Calculated properties

A sheet of Pt1 S3 Se1 Sn1 (#8) (1 layer) was studied in HSE06+D3(BJ), where its calculated smallest valence-to-conduction band gap at the same k-point equals 2.459 eV.
Pt1 Sc1 Zn1 (#63) was studied in MS-PBEl, where its density of states within about 0.4 eV of the Fermi energy equals 0.467 states/eV per atom.